Computed values

| Compound | Space group | System | Theory | Remark | Maximum spin magnetic moment on a single atom [Bohr magnetons] |
|---|---|---|---|---|---|
| Ca2Al2O5 | #46 | W on the Al site (4-fold site), 1/8 substitution | r2SCAN meta-GGA | doubtful: two programs disagree under PBEsol | 0.400 |
| ordered MoS0.5Te1.5 | #187 | neutral S antisite on the Mo site (site 2 of 3), 36 atoms/cell | vdW-DF2 | - | 0.003 |